Computed values

With HSE06 on r2SCAN geometries, we obtain for an O atom (neighbours In at 2.06 Å (which has 3 O), Ga at 2.12 Å (5 O), In at 2.15 Å (6 O), In at 2.34 Å (5 O); 3.04 Å from the defect) at an O vacancy (charge +1; the missing O was bonded to 1 In, 1 Ga and 1 Zn; nearest metals In at 1.8 Å, Zn at 2.0 Å, Ga at 2.8 Å, In at 3.6 Å and Zn at 4.0 Å) in InGaZnO4 (amorphous, low density, 4.75 g/cm³) (remark: a learned potential made the glass; this form is never the stable one in HSE06) a net s spin on the atom (in its PAW sphere) of 0.004 electrons and a net p spin on the atom (in its PAW sphere) of 0.065 electrons.